Calculated properties

Bi2CdSr2 (Cmc21, No. 36)
functional: SOGGA11
volume: 38.2 Å³/atom

C4Nb3Zr (Pm-3m, No. 221)
functional: LDA
volume: 11.2 Å³/atom

GaInO6Sc2 (P-3m1, No. 164), at a pressure of 6 GPa
functional: r2SCAN
volume: 11.8 Å³/atom

AlInS3 (Cmc21, No. 36)
functional: SevenNet-l3i5+D3(BJ) (machine-learned potential)
volume: 22.1 Å³/atom

Zn2Cu3Ge (R-3m)
functional: LDA
volume: 12.9 Å³/atom

WSi5C6 (P3m1)
functional: PBEsol
volume: 10.7 Å³/atom

Al6As3N2P (P3m1, No. 156)
functional: MACE-MPA-0 (machine-learned potential)
volume: 18.2 Å³/atom

PtS6Zr2 (P-3m1, No. 164), under uniaxial strain of +1% in the [1-100] direction
functional: rVV10
volume: 21.9 Å³/atom

HfO7Si2Sn (C2, No. 5)
functional: SevenNet-0 (machine-learned potential)
volume: 13.0 Å³/atom

Mo2NbSb (P42/mmc, No. 131)
functional: PBEsol
volume: 16.7 Å³/atom

Hf3Rh6Zn2Ga (Immm), at 15 GPa
functional: HSE06
volume: 14.2 Å³/atom

K2TeBr4I2 (C2/m)
functional: PBEsol
volume: 36.1 Å³/atom

CdMnSe2 (Pmm2, No. 25)
functional: PBEsol
remark: not the ground state
volume: 26.2 Å³/atom

AgCuHgS4Sn (I-4, No. 82)
functional: r2SCAN
volume: 22.9 Å³/atom

KAlSnO4 (I-4)
functional: r2SCAN
volume: 17.7 Å³/atom

BaEu3Zn2 (P4mm, No. 99)
functional: HSE06
volume: 37.6 Å³/atom